DFT results

When KTlO2 (R-3m, rhombohedral) (face: (0 0 1)) is calculated with r²SCAN, with faces that PET-OMat relaxed and DFT didn't, the nanoparticle formation energy at a size of 5 nm, from slabs relaxed only with a machine-learned interatomic potential is -1.140 eV atom⁻¹.